First-principles data

With MACE-MPA-0 (machine-learned potential), we obtain for tetragonal SrCaHfRuO6 in I-4 (remark: doubtful: the cell and its end members may not have kept one structure) a mixing energy relative to Sr2HfRuO6 and Ca2HfRuO6 in the I4/m structure of 2.674 meV atom⁻¹.